DFT results

DFT (PBE) run on SnGeW2O10 (Pm) finished: mean distance from Sn to its 5 nearest neighbours = 2.040 Å, mean distance from Ge to its 5 nearest neighbours = 1.865 Å